compound & space group & system & theory & remark & result \\
\hline
NbW$_{7}$ & #123 & Cr$_{Nb}$, sublattice concentration 1/4 & r2SCAN+rVV10 & - & density of states within about 0.4 eV of the Fermi level 0.396 states/eV per atom \\
Hf6GaSb2 & P-62m & Bi substituting for Sb, 1 in 6 & DFT-r2SCAN & - & lattice constant a 7.523 Å; lattice constant c 3.899 Å; mean distance from the doped site to its 9 nearest neighbours 3.010 Å; change in volume per atom 0.655 % \\
HfSn$_{4}$SSe$_{9}$ & - & Cl$_{Se}$ (site 2 of 9) in a sheet, sublattice concentration 1/18 & DFT-r2SCAN & - & substitution energy -1.13 eV \\
La$_{2}$Au$_{4}$Ga$_{3}$Si & #115 & neutral Si$_{Ga}$ (4-fold site), periodic cell with 30 atoms & HSEsol & - & density of states within about 0.4 eV of the Fermi level 0.397 states/eV per atom \\
Al$_{2}$SiSe & #122 & - & rSCAN & - & volume 23.4 Å³ per atom \\
ThCo$_{9}$Si$_{2}$ & #141 & Al$_{Co}$ (10-fold site), sublattice concentration 1/18 & HSEsol & - & density of states within about 0.4 eV of the Fermi level 0.355 states/eV per atom; spin polarisation near the Fermi level 0.64 %; net spin moment of the cell 25.79 μB; largest spin moment on one atom 1.797 μB \\
HfZrS2Se2 & Cm & sheet, 2 layers & GLLB-SC & - & calculated band gap 1.58 eV \\
Cs2Sr2AsBi & P4mm & Sn substituting for Bi, 1 in 4 & MS0 & - & net spin moment of the cell 0.997 μB; largest spin moment on one atom 0.295 μB \\
TlCrOsO$_{6}$ (11-20) & #149 & 5.1-Å-thick slab & PBEsol+SOC & - & ionization potential 6.14 eV \\
Nb$_{4}$WC$_{2}$N$_{3}$ & #187 & neutral V$_{W}$, periodic cell with 40 atoms & TM & - & density of states within about 0.4 eV of the Fermi level 0.462 states/eV per atom \\
CaHOAt & #12 & - & DFT-HSE06 & - & energy of formation -2.00 eV per atom \\
Mg$_{2}$TiAu$_{3}$ (1 0 1) & #123 & 6.0-Å-thick slab & DFT (LDA) & - & largest spin moment on one atom 0.857 μB \\
Y$_{4}$Au$_{3}$Al & #25 & In$_{Au}$ (site 1 of 3), sublattice concentration 1/12 & DFT-r2SCAN & - & density of states within about 0.4 eV of the Fermi level 0.756 states/eV per atom \\
Pb$_{4}$SnS$_{5}$ (0 1 0) & #12 & 8.3-Å-thick slab & r2SCAN+rVV10 & - & ionization potential 4.57 eV \\
Ir$_{5}$Al & #65 & Pt$_{Ir}$ (site 1 of 3), sublattice concentration 1/30 & HSE12s & - & density of states within about 0.4 eV of the Fermi level 0.614 states/eV per atom \\
Cu3AgBi2O6 & P21/c & - & SevenNet-0 (machine-learned potential) & - & volume 14.2 Å³ per atom \\
orthorhombic Cd$_{2}$SnO$_{4}$ & - & - & HISS & - & calculated band gap 3.04 eV \\
MgLaCoAl$_{2}$ & #123 & Pt$_{Co}$, sublattice concentration 1/8 & DFT (LDA) & - & density of states within about 0.4 eV of the Fermi level 0.461 states/eV per atom \\
Co$_{4}$Pt$_{4}$Ni (1 0 0) & #139 & 7.9-Å-thick slab & PBEsol+DMFT & - & largest lasting moment of a d shell in the paramagnet 1.509 μB; largest instantaneous moment of a d shell 1.887 μB; mass enhancement of the quasiparticles 2.697 \\
Li$_{2}$SeI$_{6}$ & #148 & nanosheet, 2 monolayers & HSE06+D3 & - & calculated smallest direct gap 2.576 eV \\
Ta$_{6}$Nb$_{5}$ (0 0 1) & #12 & 18.5-Å-thick slab & DFT-r2SCAN & - & calculated band gap 0.00 eV \\
Ta5Al3 & Fmmm & neutral Ta vacancy (11-fold site), 32-atom cell, Al-rich & DFT-PBEsol & - & defect formation energy 2.57 eV \\
Ra$_{2}$LuMoO$_{6}$ & #225 & neutral Lu$_{Ra}$, 40-atom supercell, elemental reference states & DFT-r2SCAN & - & defect formation energy 2.17 eV \\
Ca$_{2}$ZnO$_{3}$ (0 1 0) & #71 & 14.0-Å-thick slab & DFT-PBEsol & - & calculated band gap 2.57 eV \\
BaBiS$_{2}$F & #129 & - & DFT-PBEsol & without LO-TO splitting & top optical phonon 360 cm⁻¹ \\
HfSSe & P3m1 & neutral Hf vacancy (site 5 of 5), 45-atom cell & HSE06@PBE & - & calculated widest gap near the Fermi level 1.087 eV; calculated gap between filled and empty levels 1.087 eV \\
Y5PdCu4 & P4/mmm & (101) surface, 10.1 Å film & DFT-HSE06 & - & work function 3.42 eV \\
Al$_{8}$P$_{6}$AsSb & #38 & neutral Sb$_{i}$, periodic cell with 32 atoms & TASK & doubtful: the cell, or its vacuum, may be too small for this result & calculated widest gap near the Fermi level 0.662 eV \\
LaPd$_{2}$Zn$_{2}$ & #69 & - & MACE-MPA-0 (machine-learned potential) & - & volume 19.9 Å³ per atom \\
Mg2Ga & P63/mmc & (0001) surface, 7.2 Å film & PET-OMAD-S (machine-learned potential) & - & surface energy 0.56 J/m² \\
Ca4RuO6 & R-3c & - & SevenNet-l3i5 (machine-learned potential) & - & bulk modulus 108 GPa \\
Ta2CrSe4Te2 & P3m1 & Cl substituting for Se (site 4 of 4), 6.25% Cl & DFT-PBEsol & - & density of states within about 0.4 eV of the Fermi level 0.560 states/eV per atom; largest spin moment on one atom 0.000 μB \\